Simulation summary

## CaCu2O4 (space group I41/a), interstitial Cu, in equilibrium with the phases into which the crystal would decompose
r²SCAN with HSE06 band edges results
energy of formation for net charge +3 with the electron chemical potential at the VBM: -0.33 eV
energy of formation for net charge +2 with the electron chemical potential at the VBM: -0.29 eV
energy of formation for net charge +1 with the electron chemical potential at the VBM: 1.02 eV
energy of formation for net charge 0 with the electron chemical potential at the VBM: 3.14 eV